ωB97M-V/SMD//B3LYP-D4 gives the aqueous cleavage of the Ge-Si bond of Ge(OH)-Si at a corner of a ten-atom cage cut from silicon and capped with H, as on a (111) face, with Si elsewhere (a cluster model of SiGe) by F⁻ (adduct-free direct pathway, 1 M etchant, 3 added explicit waters) (remark: this method missed its lab check) an electronic energy of the pre-reaction complex with respect to the separated reactants of -44.0 kJ/mol, an E_rel(TS) vs. separated reactants, Ge-F forming, Ge-Si breaking, H transferred of 99.5 kJ/mol and a relative electronic energy of the product complex (separated reactants set to zero) of -25.3 kJ/mol. ωB97M-V/SMD//B3LYP-D4 gives the aqueous cleavage of the Si-O bond of Si(OH)2-O in the ring Si(OH)2O(SiH2O)4 (a cluster model of SiO2) by H3PO4 with H3O⁺ (3 further explicit waters, etchant at 1 mol/L, its parts already together, associative path) (remark: this method missed its lab check) an electronic energy of the pre-reaction complex with respect to the separated reactants of -59.0 kJ/mol, a relative electronic energy of TS1 (Si–O bond forming, separated reactants = 0) of -18.8 kJ/mol, an electronic energy of adduct IM1 with respect to the separated reactants of -26.9 kJ/mol, a relative electronic energy of TS2 (H transfer, separated reactants as zero) of -17.4 kJ/mol, an electronic energy of the adduct intermediate IM2 with respect to the separated reactants of -21.8 kJ/mol and a relative electronic energy of the product complex (separated reactants set to zero) of -43.9 kJ/mol. ωB97M-V/SMD//B3LYP-D4 gives the aqueous cleavage of the Si-O bond of Si(CH3)(OH)2-OSi(OH)3 (a cluster model of a low-k organosilicate) by two HF (3 further explicit waters, etchant at 1 mol/L, its parts already together, associative path) (remark: this method missed its lab check) an electronic energy of the pre-reaction complex with respect to the separated reactants of -58.8 kJ/mol, a relative electronic energy of TS1 (Si–F bond forming, separated reactants = 0) of -6.2 kJ/mol, an electronic energy of the intermediate (IM, adduct) relative to the separated-reactant asymptote of -21.2 kJ/mol, an E_elec of transition state TS2 (Si–O cleavage with 2-fold H transfer) relative to the sum of the isolated reactant energies of -20.4 kJ/mol and a relative electronic energy of the product complex (separated reactants set to zero) of -67.2 kJ/mol. ωB97M-V/SMD//B3LYP-D4 predicts that Si-N bond scission by aqueous HF in Si(NH2)2(OH)-NHSiH3 (a model cluster for Si3N4) (4 additional explicit H₂O, etchant at 1 mol L⁻¹, associative reaction path) (remark: this method missed its lab check) has an electronic energy of the pre-reaction complex with respect to the separated reactants of -75.4 kJ/mol, a relative electronic energy of TS1 (Si–F bond forming, separated reactants = 0) of -57.7 kJ/mol, an electronic energy of adduct IM1 with respect to the separated reactants of -125.1 kJ/mol, a relative electronic energy of TS2 (H transfer, separated reactants as zero) of -59.8 kJ/mol, an electronic energy of the adduct intermediate IM2 with respect to the separated reactants of -63.3 kJ/mol and a ΔE‡ of TS3 for 2 H transfers, measured from the separated reactants of -54.8 kJ/mol. ωB97M-V/SMD//B3LYP-D4 predicts that Y-O bond breaking by H3PO4(aq) in Y2O3 modeled as an YF2(H2O)-OY(OH)2(H2O) cluster (3 added explicit waters, c(etchant) = 1 mol/L, via initial addition of the new group to the metal) (remark: this method missed its lab check; includes the metal's uptake of water; the metal may hold too few waters; forms with a further bridge, which can be much lower, were left out) has an electronic energy of the pre-reaction complex with respect to the separated reactants of -218.5 kJ/mol, a relative electronic energy of TS1 (Y–O bond forming, separated reactants = 0) of -217.9 kJ/mol, a ΔE_elec(separated reactants → IM1, bond unbroken, new metal-bound group other than H2O) of -254.6 kJ/mol, an E_elec of the Y–O bond-forming transition state TS2 relative to the sum of the isolated reactant energies of -243.3 kJ/mol, a relative electronic energy of intermediate 2 with the bond uncleaved and a new ligand other than water at the metal center (separated reactants = 0) of -262.4 kJ/mol and a TS3 electronic energy (Y-O bond breaks, vs. free reactants) of -225.8 kJ/mol. ωB97M-V/SMD//B3LYP-D4 gives the aqueous cleavage of the Si-C bond of SiF3-CH2SiH3 (a cluster model of SiC or SiCO) by water (helped by ethylenediamine) (3 additional explicit H₂O, etchant at 1 mol L⁻¹, associative reaction path) (remark: this method missed its lab check) an electronic energy of the pre-reaction complex with respect to the separated reactants of -26.4 kJ/mol, an electronic energy of TS1 (Si–O bond formation and H transfer) relative to the separated reactants of -21.2 kJ/mol, an electronic energy of adduct IM1 with respect to the separated reactants of -100.2 kJ/mol, a ΔE(TS2) relative to separated reactants, Si-O bond formation with H transfer of -57.5 kJ/mol, an electronic energy of the adduct intermediate IM2 with respect to the separated reactants of -81.0 kJ/mol and a ΔE_el(TS3, Si–C cleavage + H transfer) vs. separated reactants of 36.3 kJ/mol. ωB97M-V/SMD//B3LYP-D4 predicts that Si-C bond breaking by aqueous F⁻ etchant on SiC or SiCO (both represented by the Si(OH)3-CH2Si(OH)3 cluster) (3 additional explicit H₂O, etchant at 1 mol L⁻¹, associative reaction path) (remark: this method missed its lab check) has an electronic energy of the pre-reaction complex with respect to the separated reactants of -76.3 kJ/mol, a relative electronic energy of TS1 (Si–F bond forming, separated reactants = 0) of -45.7 kJ/mol, an electronic energy of the intermediate (IM, adduct) relative to the separated-reactant asymptote of -54.6 kJ/mol, an electronic energy of TS2 (Si-C bond cleavage and H transfer) relative to the separated reactants of 41.4 kJ/mol and a relative electronic energy of the product complex (separated reactants set to zero) of -151.1 kJ/mol. ωB97M-V/SMD//B3LYP-D4 gives the aqueous cleavage of the Si-O bond of SiF3-OSi(OH)3 (a cluster model of SiO2) by OH⁻ (6 further explicit waters, etchant at 1 mol/L, associative path) (remark: this method missed its lab check) an electronic energy of the pre-reaction complex with respect to the separated reactants of -103.4 kJ/mol, a relative electronic energy of TS1 (Si–O bond forming, separated reactants = 0) of -96.6 kJ/mol, an electronic energy of adduct IM1 with respect to the separated reactants of -114.0 kJ/mol, a second-step (2 H transfers) transition-state electronic energy relative to the reactants at infinite separation of -97.5 kJ/mol, an electronic energy of the adduct intermediate IM2 with respect to the separated reactants of -177.1 kJ/mol and an electronic energy change from the separated reactants to the third transition state, in which a new Si–O bond is formed of -137.1 kJ/mol. ωB97M-V/SMD//B3LYP-D4 gives Si-Si scission by F⁻(aq) (Si model cluster: Si(OH)3-SiF3) (3 additional explicit H₂O, etchant at 1 mol L⁻¹, associative reaction path) (remark: this method missed its lab check) an electronic energy of the pre-reaction complex with respect to the separated reactants of -69.7 kJ/mol, a relative electronic energy of TS1 (Si–F bond forming, separated reactants = 0) of -53.1 kJ/mol, an electronic energy of adduct IM1 with respect to the separated reactants of -90.7 kJ/mol, an E_elec of the Si–Si cleavage transition state TS2 relative to the sum of the isolated reactant energies of -78.4 kJ/mol, an electronic energy ΔE of intermediate 2 (after bond scission, with a new group bound to the centre) referenced to the free reactants of -114.4 kJ/mol and a ΔE_el of TS3 relative to the separated reactants, Si-O formation and a single H transfer of -82.0 kJ/mol. ωB97M-V/SMD//B3LYP-D4 predicts that H3O⁺-mediated hydrolytic cleavage of the Si–Si bond in the silicon model cluster SiH(OH)2-SiH3 in aqueous acid (adduct-free direct pathway, 1 M etchant, 3 added explicit waters) (remark: this method missed its lab check; probably too high, as the hydronium must stay beside the bond) has an electronic energy of the pre-reaction complex with respect to the separated reactants of -34.7 kJ/mol, an electronic energy of the transition state relative to the separated reactants (Si-O forms, Si-Si breaks and 3 H transfers) of 77.2 kJ/mol and a relative electronic energy of the product complex (separated reactants set to zero) of -138.0 kJ/mol. ωB97M-V/SMD//B3LYP-D4 gives the H3PO4-aided aqueous reaction of water with the SiO2 model cluster Si(OH)2F-OSiH3 that breaks the Si–O bond (3 additional explicit H₂O, etchant at 1 mol L⁻¹, associative reaction path) (remark: this method missed its lab check) an electronic energy of the pre-reaction complex with respect to the separated reactants of -52.3 kJ/mol. ωB97M-V/SMD//B3LYP-D4 gives OH⁻-induced splitting of the B–O bond in the borosilicate glass model B(OH)2-OSi(OH)3 under aqueous conditions (4 additional explicit H₂O, etchant at 1 mol L⁻¹, associative reaction path) (remark: this method missed its lab check) an electronic energy of the pre-reaction complex with respect to the separated reactants of -95.1 kJ/mol, an electronic energy of TS1 (B–O bond formation and H transfer) relative to the separated reactants of -73.0 kJ/mol, an electronic energy of the intermediate (IM, adduct) relative to the separated-reactant asymptote of -117.4 kJ/mol, a ΔE(TS2, B–O cleavage) relative to separated reactants of -73.6 kJ/mol and a relative electronic energy of the product complex (separated reactants set to zero) of -103.1 kJ/mol. ωB97M-V/SMD//B3LYP-D4 gives the reaction of the OH⁻ anion with MoO2(OH)–OMoO2OH (model compound for MoO3) that cleaves the Mo–O linkage in water (4 extra explicit H2O, [etchant] = 1 M, hydrolysis pathway) (remark: this method missed its lab check; includes the metal's uptake of water; the metal may hold too few waters; forms with a further bridge, which can be much lower, were left out) an electronic energy of the pre-reaction complex with respect to the separated reactants of -187.2 kJ/mol, an electronic energy of the Mo–O bond-breaking TS with respect to the isolated reactants of -142.2 kJ/mol and a relative electronic energy of the product complex (separated reactants set to zero) of -156.6 kJ/mol. ωB97M-V/SMD//B3LYP-D4 predicts that the water-phase oxidation of Si-Si in the silicon model cluster Si(SiH3)3-SiH3 by H2O2 with the F⁻ anion (multi-step oxidation pathway, 3 extra explicit waters, 1 mol L⁻¹ pre-associated etchant) (remark: this method missed its lab check) has an electronic energy of the pre-reaction complex with respect to the separated reactants of -21.2 kJ/mol, an electronic energy of the intermediate relative to the separated reactants (with the bond broken and nothing in its place) of -18.4 kJ/mol, an electronic energy of the second transition state relative to the separated reactants (2 Si-O bonds form, O-O breaks and H transfer) of 44.0 kJ/mol and a relative electronic energy of the product complex (separated reactants set to zero) of -513.0 kJ/mol. ωB97M-V/SMD//B3LYP-D4 predicts that the aqueous cleavage of the Si-Si bond of SiF3-SiH2OH (a cluster model of silicon) by F⁻ (3 further explicit waters, etchant at 1 mol/L, associative path) (remark: this method missed its lab check) has an electronic energy of the pre-reaction complex with respect to the separated reactants of -59.6 kJ/mol, a relative electronic energy of TS1 (Si–F bond forming, separated reactants = 0) of -54.7 kJ/mol, an electronic energy of adduct IM1 with respect to the separated reactants of -108.3 kJ/mol, an electronic energy of the second transition state relative to the separated reactants (Si-O forms, Si-Si breaks and H transfer) of -33.5 kJ/mol, an electronic energy ΔE of intermediate 2 (after bond scission, with a new group bound to the centre) referenced to the free reactants of -57.6 kJ/mol and a ΔE‡ of TS3 for 4 H transfers, measured from the separated reactants of -30.6 kJ/mol.